{"formula": "BaAuGe2(100)", "sg": "Cmcm", "case": "slab thickness = 11.8 Å", "xc": "TM", "remark": "doubtful: it includes the strain energy of another functional's geometry", "surface energy per unit area [J/m2]": 0.91}
{"formula": "CrWCN", "sg": "P3m1", "case": "(11-20) surface, 8.4 Å film", "xc": "MACE-MPA-0 (machine-learned potential)", "surface energy per unit area [J/m2]": 2.63}
{"formula": "AgCuAu2Sn2(110)", "sg": "Cmme", "case": "slab thickness = 10.6 Å", "xc": "vdW-DF-C09", "remark": "doubtful: it includes the strain energy of another functional's geometry", "surface energy per unit area [J/m2]": 1.08}
{"formula": "LaRhIn2(001)", "sg": "Cmcm", "case": "slab thickness = 15.8 Å", "xc": "optB88-vdW", "remark": "doubtful: it includes the strain energy of another functional's geometry", "surface energy per unit area [J/m2]": 1.15}
{"formula": "LaPd4Sn2", "sg": "I4/mcm", "case": "(101) surface, 11.7 Å film", "xc": "hybrid DFT (HSE06)", "remark": "doubtful: it includes the strain energy of another functional's geometry", "surface energy per unit area [J/m2]": 1.18}
{"formula": "BaMgAg", "sg": "Pnma", "case": "(001) surface, 13.5 Å film", "xc": "rev-vdW-DF2", "remark": "doubtful: it includes the strain energy of another functional's geometry", "surface energy per unit area [J/m2]": 0.62}
{"formula": "GaAl2PAs2", "sg": "Immm", "case": "(001) surface, 17.0 Å film", "xc": "DFT (PBEsol)", "surface energy per unit area [J/m2]": 0.81}
{"formula": "Ba2TiMnSe6(10-10)", "sg": "P-3m1", "case": "slab thickness = 18.0 Å", "xc": "DFT (PBEsol)", "remark": "not the ground state", "surface energy per unit area [J/m2]": 0.27}
{"formula": "PdAu2Al6", "sg": "Immm", "case": "(001) surface, 19.0 Å film", "xc": "r²SCAN+rVV10", "remark": "doubtful: it includes the strain energy of another functional's geometry", "surface energy per unit area [J/m2]": 1.48}
{"formula": "FrNa2SbS4(100)", "sg": "I-42m", "case": "slab thickness = 3.7 Å", "xc": "r²SCAN+rVV10", "surface energy per unit area [J/m2]": 0.34}
{"formula": "Nb2Cu3Al(10-10)", "sg": "P63/mmc", "case": "slab thickness = 12.8 Å", "xc": "hybrid DFT (HSE06)", "remark": "doubtful: it includes the strain energy of another functional's geometry", "surface energy per unit area [J/m2]": 2.02}
{"formula": "CaPtSiGe2(100)", "sg": "I4mm", "case": "slab thickness = 4.4 Å", "xc": "PET-MAD-S 1.6 (machine-learned potential)", "surface energy per unit area [J/m2]": 0.85}
{"formula": "Cs2AgNbS4(010)", "sg": "Fddd", "case": "slab thickness = 17.6 Å", "xc": "r²SCAN+D3(BJ)+SOC", "remark": "doubtful: it includes the strain energy of another functional's geometry", "surface energy per unit area [J/m2]": 0.29}
{"formula": "YFeF6(001)", "sg": "Fm-3m", "case": "slab thickness = 12.3 Å", "xc": "hybrid DFT (HSE06)", "surface energy per unit area [J/m2]": 0.62}
{"formula": "Ti3Ru2Pt", "sg": "P4/mmm", "case": "(110) surface, 4.4 Å film", "xc": "PET-OMat-S (machine-learned potential)", "surface energy per unit area [J/m2]": 1.82}
{"formula": "Sc3CuAl2(101)", "sg": "P4/mmm", "case": "slab thickness = 15.3 Å", "xc": "hybrid DFT (HSE06)", "remark": "doubtful: it includes the strain energy of another functional's geometry", "surface energy per unit area [J/m2]": 1.63}
{"formula": "silver thioarsenate (Ag3AsS4)", "sg": "Pmn21", "case": "(100) face, slab thickness = 15.5 Å", "xc": "HISS", "remark": "doubtful: it includes the strain energy of another functional's geometry", "surface energy per unit area [J/m2]": 0.27}
{"formula": "BaSO4", "sg": "Pnma", "case": "(100) surface, 8.8 Å film", "xc": "optB88-vdW", "remark": "doubtful: it includes the strain energy of another functional's geometry", "surface energy per unit area [J/m2]": 0.91}
{"formula": "RbKCdO2(100)", "sg": "I4mm", "case": "slab thickness = 8.0 Å", "xc": "hybrid DFT (HSE06)", "surface energy per unit area [J/m2]": 0.28}
{"formula": "La2InGa(110)", "sg": "P4/mmm", "case": "slab thickness = 8.0 Å", "xc": "r²SCAN+rVV10+SOC", "surface energy per unit area [J/m2]": 1.05}
{"formula": "Pd3CuZn(001)", "sg": "Cmcm", "case": "slab thickness = 8.1 Å", "xc": "rVV10", "remark": "doubtful: it includes the strain energy of another functional's geometry", "surface energy per unit area [J/m2]": 1.61}
{"formula": "NbCu2(11-20)", "sg": "P6/mmm", "case": "slab thickness = 4.2 Å", "xc": "PET-OMAD-S (machine-learned potential)", "surface energy per unit area [J/m2]": 1.91}
{"formula": "FeCo4Ni3(11-20)", "sg": "R3m", "case": "slab thickness = 3.7 Å", "xc": "MACE-MPA-0 (machine-learned potential)", "surface energy per unit area [J/m2]": 2.43}
{"formula": "Ti2AlN MAX phase(10-10)", "case": "slab thickness = 12.8 Å", "xc": "DFT (r2SCAN)", "surface energy per unit area [J/m2]": 2.78}
{"formula": "Ca2Cu3Zn(10-10)", "sg": "P63/mmc", "case": "slab thickness = 9.2 Å", "xc": "hybrid DFT (HSE06)", "remark": "doubtful: it includes the strain energy of another functional's geometry", "surface energy per unit area [J/m2]": 0.62}
{"formula": "Rh3Ni", "sg": "I4/mmm", "case": "(100) surface, 3.7 Å film", "xc": "DFT (PBEsol)", "surface energy per unit area [J/m2]": 2.73}
{"formula": "Cd2Mn3O8(110)", "sg": "C2/m", "case": "slab thickness = 10.0 Å", "xc": "PET-OMat-S (machine-learned potential)", "remark": "not the ground state", "surface energy per unit area [J/m2]": 1.00}
{"formula": "Sr2ScO3F(100)", "sg": "P4/nmm", "case": "slab thickness = 10.1 Å", "xc": "DFT (r2SCAN)", "surface energy per unit area [J/m2]": 0.88}
{"formula": "Y2Pd2Au(100)", "sg": "P4/mbm", "case": "slab thickness = 11.1 Å", "xc": "PET-OMAD-S (machine-learned potential)", "surface energy per unit area [J/m2]": 1.25}
{"formula": "V4Fe5Ga", "sg": "P4/mmm", "case": "(110) surface, 8.0 Å film", "xc": "PET-OMat-S (machine-learned potential)", "surface energy per unit area [J/m2]": 2.19}
{"formula": "BaTeS3(001)", "sg": "Pnma", "case": "slab thickness = 16.5 Å", "xc": "HISS", "remark": "doubtful: it includes the strain energy of another functional's geometry", "surface energy per unit area [J/m2]": 0.27}
{"formula": "AuTlS2(100)", "sg": "P4/mbm", "case": "slab thickness = 14.8 Å", "xc": "r²SCAN+SOC", "surface energy per unit area [J/m2]": 0.17}